compound  space group  system  theory  density of states N(E) averaged over approximately E<sub>F</sub> ± 0.4 eV [states/eV per atom]
Zn<sub>2</sub>Ti<sub>4</sub>ON  Amm2  1:1 superlattice  DFT-LDA  0.605
MoP<sub>2</sub>  Cmc2<sub>1</sub>  -  GGA-PBEsol  0.180